θ-Al2O3 (#12), nearest-neighbor N_O–Va_Al pair, charge -2, spin 1, on the Al site with 4 O at a mean 1.77 Å and the O site with 3 Al at a mean 1.83 Å, about Cs symmetry, nucleus: Al with 5 O at 1.84 to 2.09 Å and 1 N at 1.93 Å, 1.93 Å from the atom with the most spin, mean of 2 alike
functional: PBEsol on HSE06 geometries
e²qQ/h of ²⁷Al: -4.61 MHz
site spin magnetisation (Voronoi-cell integration): 0.009 electrons

wurtzite AlN, nearest-neighbor Zr_Al–Zr_Al pair, charge +1, spin 1/2, about Cs symmetry, nucleus: Al with 4 N at 1.88 to 1.89 Å, 5.33 Å from the atom with the most spin
functional: DD-PBE0 on HSE06 geometries
e²qQ/h of ²⁷Al: 1.46 MHz
site spin magnetisation (Voronoi-cell integration): 0.004 electrons